Simulation summary

At the optB88-vdW//r2SCAN+rVV10 level, the reaction O-[C5H13O2Si]* + HfCl4 → O-HfCl3* + [C5H13O2Si]Cl at a full inhibitor layer of trimethoxy(propyl)silane (bound by Si(nPr)(OMe)3 + H* → SiC5H13O2* + CH4O; 2.8 per nm²) on amorphous SiO2 with 4.1×10¹⁴ OH/cm² (lateral cell area: 1.45 nm²) (remark: not checked against measurements; one patch of a glass that a learned potential made; the slab has a lower form) shows a TS energy relative to separated reactants of 1.75 eV, an activation barrier from the adsorbed state of 2.76 eV and a net reaction energy with reactants and products at infinite separation of 0.05 eV.
At the PBE0-D3(BJ) on r2SCAN+rVV10 geometries level, the reaction Si-O + HF → Si-F + H-O of one molecule with one Si-O bond in amorphous-phase Si4O5N2 (lowest among the bonds of this kind examined) (remark: barely checked against measurements; a learned potential made the glass; probably about 0.2 eV too low, to judge by coupled cluster on molecules) shows a ΔE‡ (relative to the separated gas molecule and glass) of 0.25 eV.
According to rev-vdW-DF2//r2SCAN+rVV10, the reaction HfCl4 → HfCl3* + Cl* at a full inhibitor layer of 2,2,6,6-tetramethyl-3,5-heptanedione (enol) (bound by Hthd + OH* → C11H19O2* + H2O; 1.7 per nm²), less one molecule per cell, on amorphous HfO2 with 6.7×10¹⁴ OH/cm² (lateral cell area: 1.19 nm²) (remark: not checked against measurements; one patch of a glass that a learned potential made) has a TS energy relative to separated reactants of -1.88 eV, an activation barrier from the adsorbed state of 0.29 eV, a ΔETS, inhibited minus uninhibited surface, each at its best site of -0.12 eV and a ΔE, separated reactants → adsorbed products of -2.41 eV.
According to optB88-vdW//r2SCAN+rVV10, the reaction O-H* + Hf(NMe2)4 → O-Hf(NMe2)3* + HNMe2 (Hf(NMe2)4 = tetrakis(dimethylamido)hafnium) at a full inhibitor layer of butylphosphonic acid (bound by BuPO3H2 + OH* → PC4H10O3* + H2O; 5.4 per nm²) on amorphous Al2O3 with 7.2×10¹⁴ OH/cm² (lateral cell area: 1.11 nm²) (remark: not checked against measurements; from a constrained structure, not a true saddle; one patch of a glass that a learned potential made; the reference layer relaxed to a lower form; the slab has a lower form) has a TS energy relative to separated reactants of 14.09 eV and an activation barrier from the adsorbed state of 15.03 eV.